indium zinc oxide (amorphous, 1 In per 5 Zn), Zn atom (bonded to 4 O; 3.50 Å from the defect) at an O vacancy holding two H (charge +2; as one H on metal and a hydroxyl; the missing O was bonded to 2 In and 2 Zn; nearest metals Zn at 1.8 Å, In at 2.4 Å, In at 2.4 Å, Zn at 2.8 Å and Zn at 3.6 Å) / HSE06 on r2SCAN geometries (remark: such values missed their lab check; a learned potential made the glass) / quadrupole coupling C_Q of ⁶⁷Zn 14.3 MHz